DFT results

We ran r2SCAN on TbY2Ni6B6C3 in I4/mmm (remark: 4f moments left out) and found that its magnetic moment is 0.0 Bohr magnetons per atom. We ran r2SCAN+rVV10 on Ag2SnTe3 in Imm2 and found that its magnetic moment is 0.0 Bohr magnetons per atom. When Y2BeAl2O7 in P-421m is calculated with r2SCAN, the magnetic moment is 0.0 Bohr magnetons per atom. When YBiO2Cl2 in P4mm is calculated with r2SCAN, the magnetic moment is 0.0 Bohr magnetons per atom. When Ca2GaSbO6 in R-3 is calculated with r2SCAN+rVV10, the magnetic moment is 0.0 Bohr magnetons per atom. We ran r2SCAN+rVV10 on Zn4GaAl5Se12 in P1 and found that its magnetic moment is 0.0 Bohr magnetons per atom. We ran r2SCAN on Zr37N38 in R-3 and found that its magnetic moment is 0.0 Bohr magnetons per atom. We ran r2SCAN on Mg2Ti5C2N5 in Immm and found that its magnetic moment is 0.0 Bohr magnetons per atom. We ran r2SCAN on Bi2HfO4S in P4/mmm and found that its magnetic moment is 0.0 Bohr magnetons per atom. When PuMo6S8 in R-3 is calculated with r2SCAN, the magnetic moment is 0.0 Bohr magnetons per atom. We ran r2SCAN on Co21PdAl17Te2 in I4mm and found that its magnetic moment is 0.2 Bohr magnetons per atom. We ran HSE06 on ordered Mg0.8Cd0.2O in R-3m and found that its magnetic moment is 0.0 Bohr magnetons per atom.